r²SCAN run on HfZrO4 (space group Pc), Rh on Hf's site, polar orthorhombic phase, Hf and Zr in alternate (001) planes, charge -1 (remark: such values missed their lab check, which had only other elements) finished: defect-induced change in the 3d binding energy of one zirconium atom 3.1 Å from the center of the defect (initial-state model, relative to the perfect crystal) = -0.14 eV, ΔE_B(Zr 3d) relative to the perfect crystal (initial state, mean of 2 atoms 3.4 Å from the defect centre) = -0.15 eV, defect-induced change in the 3d binding energy of one zirconium atom 3.6 Å from the center of the defect (initial-state model, relative to the perfect crystal) = -0.22 eV, defect-induced change in the 3d binding energy of one zirconium atom 3.7 Å from the center of the defect (initial-state model, relative to the perfect crystal) = -0.26 eV, defect-induced change in the 3d binding energy of one zirconium atom 4.2 Å from the center of the defect (initial-state model, relative to the perfect crystal) = -0.33 eV
r²SCAN run on baddeleyite (zirconia), (O_i + O_i) complex, in the q = +2 charge state (remark: such values missed their lab check, which had only other elements) finished: ΔE_B(Zr 3d) relative to the perfect crystal (initial state, mean of 2 atoms 2.2 Å from the defect centre) = 0.65 eV, defect-induced change in the 3d binding energy of one zirconium atom 3.6 Å from the center of the defect (initial-state model, relative to the perfect crystal) = 0.57 eV, defect-induced change in the 3d binding energy of one zirconium atom 3.9 Å from the center of the defect (initial-state model, relative to the perfect crystal) = 0.39 eV